Relaxed structures from a DFT study of the etch step *GaCl2 + HCl(g) → *GaCl2-Cl + H (on 1 As), where Cl is shared with Ga (HCl splitting its H-Cl bond; once the site has reacted with 2 HCl) on bare In0.5Ga0.5As(110)

They can include metastable forms, forms that only their symmetry keeps from distorting, and reference structures, such as a clean host or a free molecule. Many lattices were held, and may come from another functional. Learned potentials proposed many of the starting structures, and made any amorphous part.

A slab (30 As, 3 Cl, 15 Ga, 3 H and 15 In atoms), relaxed in r2SCAN+rVV10 with the first 24 atoms held:
66
Lattice="10.1604 0 0 -0.0606 14.3474 0 0 0 25" pbc="T T F"
As 9.29 2.441 6
As 2.495 7.223 6.001
As 5.863 12.005 6.002
As 2.868 0.101 6.187
As 6.235 4.884 6.186
As 9.6 9.665 6.185
In 0.324 0.246 6.726
In 3.692 5.027 6.726
In 7.057 9.808 6.729
Ga 7.025 2.679 6.833
Ga 0.23 7.46 6.834
Ga 3.598 12.243 6.835
As 5.894 1.146 8.337
In 0.028 3.471 8.277
As 9.26 5.927 8.338
In 3.393 8.253 8.278
As 2.467 10.711 8.339
In 6.761 13.036 8.279
Ga 3.418 1.101 8.382
Ga 6.785 5.884 8.382
Ga -0.008 10.668 8.379
As 2.648 3.445 8.492
As 6.013 8.226 8.495
As 9.381 13.01 8.493
As 5.918 4.758 10.415
As 9.289 9.553 10.436
As 2.485 14.303 10.423
In 6.832 2.308 10.502
As 9.456 2.272 10.529
Ga 3.435 4.704 10.488
As 2.678 7.049 10.527
In 0.055 7.096 10.493
Ga 6.8 9.448 10.509
In 3.426 11.844 10.495
As 6.048 11.822 10.537
Ga 0.005 14.264 10.489
Ga 0.133 3.593 12.444
As 2.577 3.622 12.52
As 5.877 8.289 12.497
As 9.253 13.042 12.472
As 6.07 1.007 12.636
In 3.458 1.169 12.566
In 6.879 5.874 12.598
As 2.622 10.477 12.594
Ga 6.761 13 12.605
As 9.483 5.888 12.663
Ga 3.4 8.097 12.664
In -0.02 10.547 12.746
Ga 3.855 11.842 14.118
In 0.166 0.135 14.345
In 7.074 9.737 14.285
As 9.299 2.485 14.46
Ga 6.825 2.267 14.596
As 5.878 4.509 14.611
Ga 0.208 7.192 14.618
As 2.624 13.935 14.62
In 3.225 4.899 14.758
As 6.101 12.106 14.837
As 2.656 7.417 14.878
As 9.512 9.47 15.039
H 9.842 3.176 15.682
H 3.296 0.328 15.781
H 6.574 5.12 15.803
Cl 2.477 3.192 16.281
Cl 9.595 5.925 16.275
Cl 6.393 1.185 16.438

A slab (30 As, 3 Cl, 15 Ga, 3 H and 15 In atoms), relaxed in r2SCAN+rVV10 with the first 24 atoms held:
66
Lattice="10.1604 0 0 -0.0606 14.3474 0 0 0 25" pbc="T T F"
As 9.29 2.441 6
As 2.495 7.223 6.001
As 5.863 12.005 6.002
As 2.868 0.101 6.187
As 6.235 4.884 6.186
As 9.6 9.665 6.185
In 0.324 0.246 6.726
In 3.692 5.027 6.726
In 7.057 9.808 6.729
Ga 7.025 2.679 6.833
Ga 0.23 7.46 6.834
Ga 3.598 12.243 6.835
As 5.894 1.146 8.337
In 0.028 3.471 8.277
As 9.26 5.927 8.338
In 3.393 8.253 8.278
As 2.467 10.711 8.339
In 6.761 13.036 8.279
Ga 3.418 1.101 8.382
Ga 6.785 5.884 8.382
Ga -0.008 10.668 8.379
As 2.648 3.445 8.492
As 6.013 8.226 8.495
As 9.381 13.01 8.493
As 5.934 4.695 10.383
As 9.272 9.571 10.441
As 2.498 14.313 10.432
As 9.434 2.254 10.513
Ga 3.463 4.706 10.482
As 2.687 7.049 10.527
In 0.074 7.131 10.454
Ga 6.774 9.494 10.493
In 3.413 11.851 10.491
As 6.028 11.858 10.539
Ga 0.021 14.265 10.492
In 6.78 2.192 10.609
Ga 0.196 3.552 12.384
As 9.176 13.034 12.444
In 3.637 1.143 12.531
As 2.641 3.573 12.5
In 6.858 5.904 12.5
As 5.855 8.319 12.469
As 9.467 5.832 12.56
As 2.601 10.487 12.601
Ga 6.666 13.154 12.57
Ga 3.378 8.113 12.659
In -0.037 10.568 12.753
As 6.202 1.165 12.93
Ga 3.808 11.879 14.128
In 0.068 0.123 14.306
In 7.031 9.774 14.264
Ga 0.187 7.181 14.409
As 9.625 2.625 14.584
As 2.56 13.972 14.553
In 3.3 4.855 14.717
As 6.025 4.91 14.787
As 6.065 12.14 14.807
As 2.606 7.357 14.868
As 9.473 9.397 15.022
H 0.662 3.016 15.432
H 6.172 6.223 15.534
H 3.195 0.321 15.76
Ga 7.973 3.936 15.866
Cl 9.39 5.775 16.259
Cl 2.798 3.298 16.479
Cl 7.683 3.021 17.784

A slab (30 As, 3 Cl, 15 Ga, 3 H and 15 In atoms), relaxed in r2SCAN+rVV10 with the first 24 atoms held:
66
Lattice="10.1604 0 0 -0.0606 14.3474 0 0 0 25" pbc="T T F"
As 9.29 2.441 6
As 2.495 7.223 6.001
As 5.863 12.005 6.002
As 2.868 0.101 6.187
As 6.235 4.884 6.186
As 9.6 9.665 6.185
In 0.324 0.246 6.726
In 3.692 5.027 6.726
In 7.057 9.808 6.729
Ga 7.025 2.679 6.833
Ga 0.23 7.46 6.834
Ga 3.598 12.243 6.835
As 5.894 1.146 8.337
In 0.028 3.471 8.277
As 9.26 5.927 8.338
In 3.393 8.253 8.278
As 2.467 10.711 8.339
In 6.761 13.036 8.279
Ga 3.418 1.101 8.382
Ga 6.785 5.884 8.382
Ga -0.008 10.668 8.379
As 2.648 3.445 8.492
As 6.013 8.226 8.495
As 9.381 13.01 8.493
As 9.306 9.535 10.442
As 2.476 14.298 10.403
In 6.841 2.336 10.479
As 9.465 2.269 10.526
Ga 3.448 4.701 10.48
As 5.929 4.79 10.451
In 0.047 7.064 10.514
As 2.677 7.053 10.531
Ga 6.823 9.439 10.507
As 6.049 11.808 10.527
In 3.428 11.853 10.487
Ga 0 14.254 10.499
In 3.422 1.17 12.539
Ga 0.151 3.517 12.491
As 2.587 3.623 12.499
As 5.915 8.29 12.523
Ga 6.816 13.022 12.54
As 9.286 13.106 12.507
As 6.033 1.004 12.573
Ga 3.441 8.147 12.633
As 2.631 10.508 12.598
As 9.406 5.8 12.677
In -0.011 10.625 12.71
In 6.754 5.783 12.78
Ga 3.773 11.964 14.111
Ga 0.378 7.353 14.181
In 7.124 9.748 14.305
As 9.287 2.365 14.437
Ga 6.807 2.477 14.351
As 2.545 14.013 14.582
In 3.487 4.828 14.672
In 10.076 14.251 14.727
As 2.704 7.349 14.822
As 6.069 12.127 14.75
As 9.584 9.434 15.023
As 6.091 4.654 15.052
H 9.685 3.172 15.645
H 6.256 13.978 15.734
H 3.291 0.297 15.765
Cl 2.375 3.335 16.236
Cl 6.253 0.908 16.291
Cl 9.208 13.064 16.585

A slab (30 As, 3 Cl, 15 Ga, 3 H and 15 In atoms), relaxed in r2SCAN+rVV10 with the first 24 atoms held:
66
Lattice="10.1604 0 0 -0.0606 14.3474 0 0 0 25" pbc="T T F"
As 9.29 2.441 6
As 2.495 7.223 6.001
As 5.863 12.005 6.002
As 2.868 0.101 6.187
As 6.235 4.884 6.186
As 9.6 9.665 6.185
In 0.324 0.246 6.726
In 3.692 5.027 6.726
In 7.057 9.808 6.729
Ga 7.025 2.679 6.833
Ga 0.23 7.46 6.834
Ga 3.598 12.243 6.835
As 5.894 1.146 8.337
In 0.028 3.471 8.277
As 9.26 5.927 8.338
In 3.393 8.253 8.278
As 2.467 10.711 8.339
In 6.761 13.036 8.279
Ga 3.418 1.101 8.382
Ga 6.785 5.884 8.382
Ga -0.008 10.668 8.379
As 2.648 3.445 8.492
As 6.013 8.226 8.495
As 9.381 13.01 8.493
As 5.938 4.766 10.436
As 9.294 9.552 10.436
As 2.484 14.301 10.415
In 6.83 2.303 10.509
As 9.461 2.262 10.52
Ga 3.46 4.699 10.472
As 2.676 7.044 10.522
In 0.049 7.091 10.496
Ga 6.81 9.456 10.499
As 6.055 11.834 10.55
In 3.434 11.853 10.486
Ga 0.004 14.249 10.504
Ga 0.181 3.564 12.429
As 2.612 3.623 12.492
As 5.905 8.269 12.479
As 9.27 13.092 12.515
In 3.438 1.162 12.564
Ga 3.439 8.139 12.618
As 2.618 10.492 12.58
Ga 6.792 13.008 12.622
As 6.054 1.015 12.659
In 6.764 5.789 12.739
As 9.417 5.829 12.652
In -0.02 10.61 12.717
Ga 3.812 11.886 14.109
Ga 0.381 7.364 14.181
In 7.063 9.741 14.265
As 9.341 2.453 14.392
Ga 6.865 2.552 14.386
In 0.031 0.001 14.63
As 2.571 13.959 14.594
In 3.506 4.84 14.662
As 2.706 7.353 14.818
As 6.071 12.094 14.835
As 6.115 4.727 15.035
As 9.528 9.418 15.005
H 9.782 3.226 15.607
H 3.295 0.264 15.78
Cl 2.455 3.297 16.229
H 7.579 0.342 16.524
Cl 6.5 1.217 16.513
Cl 8.971 13.548 16.641
